TlBa2NbO6 (Fm-3m) by G₀W₀@r2SCAN (with r2SCAN's spin-orbit coupling added) => computed G0W0+SOC direct band gap 4.30 eV, computed offset of the smallest direct gap above the band gap in G0W0 with SOC 0.23 eV
Ga5AsTe4 (R3m) by G₀W₀@r2SCAN (with r2SCAN's spin-orbit coupling added) => computed G0W0+SOC direct band gap 1.53 eV, computed offset of the smallest direct gap above the band gap in G0W0 with SOC 0.58 eV